With r2SCAN, we obtain for Ti₃NiC (titanium nickel carbide) [Cmcm, No. 63] a Drude plasma energy ħΩ_p of 2.66 eV, an rms Fermi velocity ⟨v_F²⟩^(1/2) of 2.29 ×10⁵ m/s, a figure of merit ρ0λ of 17.5 ×10⁻¹⁶ Ω m², a minimum unscreened plasma frequency of 1.72 eV, a plasma frequency along the direction where it is highest of 3.62 eV and a ρ0λ along the best axis of 10.2 ×10⁻¹⁶ Ω m².
With r2SCAN, we obtain for BaCe₂FeS₅ (barium cerium iron sulfide) [I4/mcm, No. 140] a Bader volume averaged over Ba sites of 26.2 Å³, a Bader volume averaged over Ce sites of 19.6 Å³, a Bader volume averaged over Fe sites of 12.5 Å³ and a Bader volume averaged over S sites of 27.0 Å³.
Calculations on intermetallic LaNiPd [P-6m2, No. 187] with r2SCAN yield a Bader volume averaged over La sites of 21.8 Å³, a Bader volume averaged over Ni sites of 18.0 Å³ and a Bader volume averaged over Pd sites of 23.3 Å³.
With r2SCAN, we obtain for Al3 Hf2 Ir2 Ni1 Zr1 [Amm2, No. 38] a R(450 nm) of 54 %, a R(550 nm) of 52 %, a R(633 nm) of 51 % and a R(650 nm) of 52 %.